DFT results

## a Si vacancy near the interface of SiO2 on the polar faces of 4H-SiC (model 3), 0.6 Å into the 4H-SiC from interface 1, the Si face, (0001), of 4H-SiC against SiO2, at a site bonded to 3 C + 1 O
r2SCAN results
remark: one site in one model; shallow levels aren't counted; the defect moves or rebonds away from this site; includes a wider rearrangement of the stack; its rebonding leaves an atom further out short of a bond; a broken-symmetry spin state
stable charge state at the VBM of 4H-SiC: 2 e
stable charge state at the CBM of 4H-SiC: -3 e